DFT results

| Compound | Case | Theory | Remark | Result |
|---|---|---|---|---|
| a-HfO<sub>2</sub> with an OH site density of 6.7 sites/nm² | reaction Hf(NMe2)4 → HfC8H24N4(H)* (in which the surface's O-H bond parts, with what it took from the surface in brackets; Hf(NMe2)4 = tetrakis(dimethylamido)hafnium) at a full inhibitor layer of butyl(dimethylamino)dimethylsilane (bound by SiMe2(nBu)(NMe2) + H* → SiC6H15* + C2H7N; 2.5 per nm²), less one molecule per cell,, A = 1.19 nm² per cell | r2SCAN+rVV10 | one patch of a glass that a learned potential made | QTAIM charge of the reacting O atom at the transition state -1.33 e; QTAIM charge of the reacting H atom at the transition state 0.55 e; QTAIM charge of the reacting N atom at the transition state -1.26 e |
| bare TiN(100) | reaction RuCpEt(CO)2 → Ru(C5H5)(CO)2* + Et* (RuCpEt(CO)2 = dicarbonyl(cyclopentadienyl)(ethyl)ruthenium) at a full inhibitor layer of bis(dimethylamino)dimethylsilane (bound by SiMe2(NMe2)2 → SiC4H12N* + C2H6N*; 1.1 per nm²), 1.78 nm² cell | r2SCAN+rVV10 | its electronic state is in doubt; other bonds change too; the inhibitors move aside, over an unknown barrier | QTAIM charge of the reacting Ti atom at the transition state 1.85 e; QTAIM charge of the reacting Ru atom at the transition state 0.69 e; QTAIM charge of the reacting C atom at the transition state -0.22 e |